compound  system  functional  remark  result
cubic Y2O3  zirconium substituting for yttrium, Wyckoff 8a site, 6-fold coordinated by O, mean neighbour distance 2.28 Å  HSE06  a lower state may be missing; this method missed its lab check on levels  emission width at 300 K (hole capture at charge 0) 0.69 eV
the reaction SiCl3F* → SiCl2F* + Cl* on Mo/Si-terminated tetragonal MoSi2(110)  -  rev-vdW-DF2  not checked against measurements  reaction energy (each species adsorbed separately) -0.37 eV